DFT results

We ran WC on Ga4BNP4 [Cm] and found that its hole mass (harmonic mean over directions) is 0.231 m_e. We ran PBEsol on Ba2GeO4 [P21/m] (remark: doubtful) and found that its hole mass (harmonic mean over directions) is 2.484 m_e. When Sr6AsPSb2 [Pmm2] is calculated with HLE17, the hole mass (harmonic mean over directions) is 0.970 m_e. We ran LDA on cesium aluminum hydride (CsAlH$_{2}$) [Cmcm, no. 63] and found that its hole mass (harmonic mean over directions) is 0.277 m_e. When SrPb3Ti2O8 [Amm2] is calculated with r2SCAN, the hole mass (harmonic mean over directions) is 0.447 m_e. When Cs3K2AgSb2 [R-3m] is calculated with r2SCAN+SOC, the hole mass (harmonic mean over directions) is 1.102 m_e. When barium indium oxide (Ba$_{2}$In$_{2}$O$_{5}$) [C2/m, no. 12] is calculated with PBEsol (remark: doubtful), the hole mass (harmonic mean over directions) is 1.394 m_e. When magnesium lead manganese oxide (Mg$_{2}$PbMnO$_{6}$) [R3, no. 146] is calculated with HLE16 (remark: doubtful), the hole mass (harmonic mean over directions) is 3.446 m_e. We ran HSE06 on Cs3Bi3S3TeSe2 [Cm] (remark: doubtful) and found that its hole mass (harmonic mean over directions) is 0.779 m_e. When zirconium nickel indium antimonide (Zr$_{2}$Ni$_{2}$InSb) [I-42d, no. 122] is calculated with PBEsol, the hole mass (harmonic mean over directions) is 0.572 m_e. When Cd$_{4}$At$_{7}$Cl [P1, no. 1] is calculated with WC, the hole mass (harmonic mean over directions) is 0.419 m_e. When CsHSe [R3m] is calculated with LDA (remark: doubtful: it relaxed to a cell whose proportions differ from the given one's by over 8%), the hole mass (harmonic mean over directions) is 0.657 m_e, the elastic constant C11 is 31.12 GPa, the elastic constant C12 is 15.80 GPa, the elastic constant C13 is 11.92 GPa and the elastic constant C33 is 10.18 GPa.